compound	symmetry	theory	result
ordered Ga0.75Al0.25N	Pm	the study of doping limits (r2SCAN, against HSE06's band edges)	n-type doping limit (E_CBM − E_F) -0.84 eV; lowest Fermi level attainable by p-type doping, referenced to the VBM 0.27 eV
InZnAgTe3	Cm	the study of doping limits (r2SCAN+rVV10, against HSE06's band edges)	n-type doping limit (E_CBM − E_F) 0.35 eV; lowest Fermi level attainable by p-type doping, referenced to the VBM -0.04 eV
chalcopyrite silver gallium telluride	-	the study of doping limits (r2SCAN, against HSE06's band edges)	n-type doping limit (E_CBM − E_F) 0.32 eV; lowest Fermi level attainable by p-type doping, referenced to the VBM -0.31 eV
chalcopyrite copper aluminum disulfide	-	the study of doping limits (r2SCAN, against HSE06's band edges)	n-type doping limit (E_CBM − E_F) 1.47 eV; lowest Fermi level attainable by p-type doping, referenced to the VBM -0.28 eV; doping limit (lesser of n-type and p-type) -0.28 eV
KInS2	P63/mmc	the study of doping limits (r2SCAN, against HSE06's band edges)	n-type doping limit (E_CBM − E_F) 0.56 eV; lowest Fermi level attainable by p-type doping, referenced to the VBM 0.61 eV
ZrPbO4	I41/a	the study of doping limits (r2SCAN, against HSE06's band edges)	n-type doping limit (E_CBM − E_F) 0.55 eV; lowest Fermi level attainable by p-type doping, referenced to the VBM 1.44 eV
Cu2HgSiTe3Se	Cm	the study of doping limits (r2SCAN+rVV10, against HSE06's band edges)	n-type doping limit (E_CBM − E_F) 0.30 eV; lowest Fermi level attainable by p-type doping, referenced to the VBM -0.16 eV; max(n-type doping limit below CBM, p-type doping limit above VBM) 0.30 eV
Sr2PH	P21/c	the study of doping limits (r2SCAN+rVV10, against HSE06's band edges)	n-type doping limit (E_CBM − E_F) -0.11 eV; lowest Fermi level attainable by p-type doping, referenced to the VBM 0.60 eV; max(n-type doping limit below CBM, p-type doping limit above VBM) 0.60 eV